Simulation summary

PBEsol predicts that AgHfZr4 (space group P4/mmm) has an atomic volume of 21 Å3/atom.
SOGGA predicts that Pb5S2Se2Te (space group C2/m) (remark: doubtful: it includes the strain energy of another functional's geometry) has a ΔH_f of -0.5 eV atom⁻¹.